Calculated properties

Formula	Space group	System	Functional	Density of electronic states g(E) within roughly 0.2 eV on either side of the Fermi level [states/eV per atom]	Fermi velocity averaged over the Fermi surface [10⁵ m/s]	Strain energy [meV/atom]	Mean in-plane stress (negative in compression) [GPa]
CuAl2	I4/mmm, #139	-1.2% biaxial strain in the (001) plane	r²SCAN	0.331	11.73	2.837	-2.747